Within DFT (LDA), an antiparallel bilayer of H-WTe2 on SnS2 sliding from AbC AcA to AbC BaB stacking (sites lettered from the bottom, anions in capitals, strained to a common lattice) (remark: not checked against measurements) is found to have a lattice const. of 3.540 Å.
Within DFT (LDA), a PtSSe (Se-Pt-S from the bottom) on ZrS<sub>2</sub> bilayer as its top layer slides from the AbC AcB into the AbC BaC stacking (sites lettered from the bottom, anions in capitals, strained to a common lattice) (remark: not checked against measurements) is found to have a lattice const. of 3.601 Å, an electrostatic potential step change (top − bottom, in vacuum) of -153.3 mV, a switchable vertical polarization in 2D (half the absolute difference in areal dipole density between the two states) of 0.679 pC/m, an E<sub>b</sub> for sliding out of AbC AcB stacking of 29.96 meV per unit cell, an area-normalised sliding barrier from the AbC AcB stacking of 2.667 meV/Å^2 and an E<sub>b</sub> for sliding out of AbC BaC stacking of 2.98 meV per unit cell.
Within optB86b-vdW, 4-layer GaSe with AbbA BccB CbbC AccA stacking (sites lettered from the bottom, anions in capitals) (remark: not checked against measurements) is found to have a lattice constant set equal to that of the freestanding monolayer of 3.773 Å, a potential step (top vacuum minus bottom vacuum) of 0.0 mV and an out-of-plane polarization P_2D (positive upward) of 0.000 pC/m.
Within r2SCAN+rVV10, a 4-layer stack of GaS in AbbA BccB CbbC BaaB stacking (sites lettered from the bottom, anions in capitals) is found to have a lattice constant set equal to that of the freestanding monolayer of 3.576 Å.
Within rev-vdW-DF2, a bilayer of GaSe-type Ga2SSe (Se-Ga-Ga-S from the bottom) on GaSe-type Ga2SSe (S-Ga-Ga-Se from the bottom) sliding from AbbA BaaB to AbbA CbbC stacking (sites lettered from the bottom, anions in capitals) (remark: not checked against measurements) is found to have a lattice constant set equal to that of the freestanding monolayer of 3.693 Å.
an antiparallel bilayer of GaSe-type AlS on HfS2 sliding from AbC AccA to AbC BaaB stacking (sites lettered from the bottom, anions in capitals, strained to a common lattice) was studied in r2SCAN+rVV10 (remark: not checked against measurements), where its lattice const. equals 3.590 Å, its biaxial strain Δa/a<sub>0</sub> of the HfS<sub>2</sub> sheet equals -1.02 %, its biaxial strain of the GaSe-type AlS layer equals 0.93 %, its electrostatic potential step change (top − bottom, in vacuum) equals -28.9 mV, its switchable vertical polarization in 2D (half the absolute difference in areal dipole density between the two states) equals 0.128 pC/m and its interlayer binding energy (in AbC AccA stacking) equals 16.02 meV/Å².
a 6-layer stack of MoS2 in AbA CaC AbA BcB CaC AbA stacking (sites lettered from the bottom, anions in capitals) was studied in rev-vdW-DF2 (remark: not checked against measurements), where its lattice constant set equal to that of the freestanding monolayer equals 3.163 Å, its potential step (top vacuum minus bottom vacuum) equals -190.1 mV and its out-of-plane polarization P_2D (positive upward) equals -1.683 pC/m.